Computed values

crystal	space group	system	functional	remark	result
Zr2RuGa3	P6_3/mmc, no. 194	(10-10) facet, thickness t = 9.0 Å	vdW-DF3-opt2	-	electronic density of states near the Fermi level (within about 0.2 eV) 0.884 states/eV per atom
ordered W0.25Mo0.75SSe	P-6m2, no. 187	neutral Se-on-S antisite (site 2 of 2), 36-atom supercell	rev-vdW-DF2	-	computed largest gap near EF 0.654 eV; computed E_LUMO − E_HOMO 0.654 eV
ScIrCoSn	F-43m, no. 216	(110) facet, thickness t = 6.7 Å	PBEsol+DMFT	-	largest long-lived d-shell local moment in the paramagnetic state 0.770 μ_B; maximum short-time (τ = 0) d-shell moment 1.557 μ_B; quasi-particle mass in units of the bare band mass 1.645
La2Al2Ge	Cmcm, no. 63	(100) facet, thickness t = 4.1 Å	HSE06	doubtful: the cells may differ in a second way, such as a distortion that only some of them made, so their differences needn't come from the stated change	electronic density of states near the Fermi level (within about 0.2 eV) 0.606 states/eV per atom
BaRhIrSn2	P4/nmm	(100) surface, 9.2 Å film	r2SCAN+SOC	-	electron work function 3.59 eV
In2Ga4AlSb7	Imm2, no. 44	neutral Sb-on-In antisite, 28-atom host supercell, chemical potentials taken from the elemental phases	PBEsol	-	E_form 1.36 eV
NiBiSe	-	(001)-cut slab, approximately 9 Å thick	BEEF-vdW	-	computed band gap 0.00 eV
Nb2Ni	I4/mcm, no. 140	-	LDA	doubtful: it includes the strain energy of another functional's geometry	formation energy -0.16 eV per atom
Al7P2AsSb4	R3m, no. 160	Sn dopant on a Sb site (site 1 of 4), sublattice concentration 1/16	N12	doubtful: it includes the strain energy of another functional's geometry	substitution energy 1.01 eV
Mn3P	-	(001)-cut slab, roughly 9 Å in thickness, outermost Mn sites occupied by Fe	PBEsol	doubtful	electronic density of states near the Fermi level (within about 0.2 eV) 0.895 states/eV per atom; near-EF spin polarization -3.13 %; maximum site-projected spin moment 2.624 μ_B
Mg2Zr2Zn	-	(001) film, about 10 Å thick (on the ordered crystal's own axes)	HISS+SOC	-	electron work function 2.77 eV
Ta2NbWC2	P3m1, no. 156	(11-20) facet, thickness t = 6.2 Å	HSE06	-	computed band gap 0.00 eV
Co2AlSi2	P-3m1, no. 164	Sc dopant on an Al site, sublattice concentration 1/9	HSE12s	-	electronic density of states near the Fermi level (within about 0.4 eV) 0.242 states/eV per atom
Ti2Ir3Sn2	R3m, no. 160	(11-20) facet, thickness t = 6.6 Å	r2SCAN	-	mean nearest-neighbour (NN) spacing 2.603 Å; slab thickness between the outermost nuclei 5.029 Å; smallest interatomic separation 2.479 Å
RuSn	Pm-3m, no. 221	-	MS-PBEl	-	computed E_LUMO − E_HOMO 0.000 eV
Cd2Zn2Se3Te	R3m	(11-20) surface, 10.5 Å film	vdW-DF3-opt2	-	VBM depth below vacuum 5.61 eV